Simulation summary

According to PBEsol, the In2CuAgTe4(100) surface (I-42m, tetragonal) (15.8 Å film) has a surface formation energy of 0.70 J/m².
At the PBEsol level, the Mg3BN3(0001) surface (P63/m, hexagonal) (4.5 Å film) shows an ionization energy of 4.83 eV.